Simulation summary

rev-vdW-DF2 gives SiH2I adsorbed on Si/Ti-terminated C54-TiSi2(131) (axes a < b < c) a nearest-neighbour Si_ads–Ti_surf distance of 2.53 Å, a nearest-neighbour H_ads–Ti_surf distance of 1.95 Å, a nearest-neighbour I_ads–Ti_surf distance of 2.82 Å, a max. Si-H bond length (adsorbate) of 1.60 Å and a Si–I bond distance in the adsorbate of 2.90 Å.